Calculated properties

When Ge3Ga2Te6 (R3m, rhombohedral) ((0001)-plane biaxial strain: -2%) is calculated with rev-vdW-DF2, the D(E) averaged from about 0.4 eV below to about 0.4 eV above E_F is 0.304 states/eV per atom, the energy relative to the unstrained structure is 5.795 meV/atom and the mean biaxial stress (tension positive) is -1.744 GPa. We ran DFT (r2SCAN) on V2Ti3Ge3 (P6_3/mcm, hexagonal) (-1.6% strain applied along the [0001] axis) and found that its D(E) averaged from about 0.4 eV below to about 0.4 eV above E_F is 0.660 states/eV per atom, its energy relative to the unstrained structure is 4.395 meV/atom and its applied uniaxial stress (σ > 0 for tension) is -5.731 GPa.